Simulation summary

Within EAM (force field), MoPd3 [Pmmn] (remark: without LO-TO splitting) is found to have a highest phonon wavenumber at q = 0 (without LO–TO splitting) of 194 cm^-1.
Within MEAM (force field), hcp Fe (+0.75% shear deformation between [0001] and [1-100]) (remark: without LO-TO splitting) is found to have a highest phonon wavenumber at q = 0 (without LO–TO splitting) of 258 cm^-1.
Within r²SCAN+D3(BJ), rhombohedral BrH3S [No. 160] (-1.5% uniaxial deformation along [1-100]) (remark: doubtful: it relaxed to a cell whose proportions differ from the given one's by over 8%; without LO-TO splitting) is found to have a highest phonon wavenumber at q = 0 (without LO–TO splitting) of 2161 cm^-1.
tetragonal AlGeTa4 [No. 97] was studied in PBEsol (remark: without LO-TO splitting), where its highest phonon wavenumber at q = 0 (without LO–TO splitting) equals 425 cm^-1.